Calculated properties

We ran HSE06 on Ta₃SiGe₄ in P4̄3m (remark: doubtful: it includes the strain energy of another functional's geometry) and found that its ΔH_mix relative to SiGe (F4̄3m) and TaGe (F4̄3m) is 119.6 meV/atom.
We ran HSE06 on Ti₂V₂W₃(101̄1) surface in R3̄m (11.2 Å thick layer) and found that its work function φ is 3.61 eV.
When a neutral Rb interstitial in Rb2LiVO4 in Cmc21 (32-atom cell) is calculated with SCAN, the M_tot per cell is 1 μB and the maximum atom-resolved spin moment is 0.819 μB.
When a sheet of Bi2O2BrI in P4mm (2 layers) is calculated with rVV10 (remark: doubtful), the ionization potential is 6.65 eV.
We ran HSE06 on Cd₂SiGeP₄ in I4̄ and found that its enthalpy of formation is -0.21 eV per atom.
When a phosphorus dopant on a nitrogen site (P(N)) in Ca₂N in R3̄m (site fraction 1/16) is calculated with HSE06, the substitution energy is 0.16 eV.
When Ba₂Sr₃Ca₄(001) surface in C2/m (8.6 Å thick layer) is calculated with r2SCAN+SOC, the work function φ is 2.58 eV.
We ran r2SCAN+D3(BJ)-ATM on a neutral Zn vacancy in MgCdZnSe3 in P3m1 (54-atom cell) (remark: doubtful: the moment doesn't fit the electron count, so bands are partly filled on this k-mesh) and found that its M_tot per cell is 1.209 μB and its maximum atom-resolved spin moment is 0.184 μB.
When the (110) surface of Y2TeSe in P4mm (11.6 Å film) is calculated with r2SCAN, the computed bandgap energy is 0.00 eV.
When an atomically thin sheet of SnGeBi₄Se₈ in Cm (1-layer slab) is calculated with r2SCAN+D3(BJ) (remark: doubtful), the electron affinity is 5.66 eV.
When Cd4SiGeSe8 in Amm2 is calculated with GAM, the optical absorption threshold at 10 per micron is 2.509 eV, the 589 nm reflectivity is 25.65 %, the optical constant n at 589 nm is 3.034, the k at 589 nm is 0.227, the optical constant n at 193 nm is 1.945 and the k at 193 nm is 1.861.
When IrCoPtAl(110) surface in P4mm (7.8 Å thick layer) is calculated with r2SCAN, the magnetic moment is 0.63 μ_B/atom.
We ran r2SCAN on the (100) surface of LaInOSe2 in P4/nmm (6.1 Å film) and found that its specific surface energy is 0.68 J/m².
When SrCa₂Cu₉ in C2/m is calculated with r2SCAN, the volume per atom is 16.3 Å^3/atom.
When a carbon dopant on a nitrogen site (C(N)) in Sc₂AlN in P6₃/mmc (x_C = 12.5%) is calculated with r2SCAN, the density of states within about 0.4 eV of the Fermi energy is 0.505 states/eV per atom.
We ran HISS on KLi₂As(112̄0) surface in R3̄m (11.0 Å thick layer) and found that its computed bandgap energy is 1.18 eV.
When RaS2 in C2/c is calculated with mTASK (remark: doubtful), the average electron effective mass is 0.49 m0.
When Ti₂NbCN₂(110) surface in I4mm (4.3 Å thick layer) is calculated with r2SCAN+SOC, the computed bandgap energy is 0.00 eV.
We ran sX-LDA on Rb₂LiAlF₆ in P3̄m1 and found that its computed bandgap energy is 9.20 eV.
We ran r2SCAN on a copper dopant on a silicon site (Cu(Si)) in SrRhGeSi₂ in I4mm (site fraction 1/10) and found that its substitution energy is 0.96 eV.
We ran r2SCAN+SOC on MgZr4InC2 in P-6m2 and found that its density of states within about 0.4 eV of the Fermi energy is 0.511 states/eV per atom.
When a neutral vacant silicon site (Va(Si)) in Hf₅C₃Si₂ in C2/m (30 atoms per supercell) is calculated with r2SCAN, the density of states within about 0.4 eV of the Fermi energy is 0.307 states/eV per atom.
We ran HISS+SOC on SnSi₅C₄Ge₂ in Pm and found that its density of states within about 0.4 eV of the Fermi energy is 0.124 states/eV per atom.
When Sc₈Ni₆InSn in P2/m is calculated with PBEsol (remark: doubtful: the cell and its end members may not have kept one structure), the ΔH_mix relative to Sc₄Ni₃In (R3̄m) and Sc₄Ni₃Sn (R3̄m) is -1.055 meV/atom.
We ran HSE06 on a neutral vacant titanium site (Va(Ti)) (site 3 of 3) in ZrTi₅C₆ in P3̄m1 (48-atom supercell, elemental reference states) (remark: doubtful: it includes the strain energy of another functional's geometry) and found that its formation energy E_f is 10.59 eV.
We ran AM05 on the (10-10) surface of Rh5Co in P-3m1 (9.2 Å film) and found that its density of states within about 0.2 eV of the Fermi energy is 1.610 states/eV per atom, its spin polarisation near the Fermi level is -7.94 % and its maximum atom-resolved spin moment is 1.790 μB.
When MnGaGe(001) surface in I4/mmm (17.2 Å thick layer) is calculated with r2SCAN, the density of states within about 0.2 eV of the Fermi energy is 0.456 states/eV per atom, the spin polarisation near the Fermi level is -18.72 % and the maximum atom-resolved spin moment is 3.594 μB.
We ran r2SCAN+rVV10 on ScGaO₃(101̄0) surface in P6₃/mmc (8.6 Å thick layer) (remark: doubtful: it includes the strain energy of another functional's geometry) and found that its specific surface energy is 1.11 J/m².
We ran HSE06 on neutral antisite aluminum on the nickel sublattice (Al(Ni)) (site 2 of 3) in RhCo₂Ni₃Al₆ in Amm2 (24 atoms per supercell) and found that its spin polarisation near the Fermi level is -3.06 %, its M_tot per cell is 4.494 μB and its maximum atom-resolved spin moment is 1.217 μB.
When Rb substituting for Ba in BaCaO2 in Pnma (1 in 8) is calculated with PBEsol (remark: doubtful: the moment doesn't fit the electron count, so bands are partly filled on this k-mesh), the M_tot per cell is 0.778 μB and the maximum atom-resolved spin moment is 0.163 μB.
When a neutral vacant gallium site (Va(Ga)) (site 2 of 3) in Y₂MnNi₃Ga₄ in P4̄m2 (30 atoms per supercell) is calculated with PBEsol, the density of states within about 0.4 eV of the Fermi energy is 0.668 states/eV per atom, the spin polarisation near the Fermi level is -10.01 % and the maximum atom-resolved spin moment is 2.925 μB.
We ran PBEsol on BaNiSi(100) surface in P4/nmm (10.0 Å thick layer) and found that its density of states within about 0.2 eV of the Fermi energy is 0.791 states/eV per atom.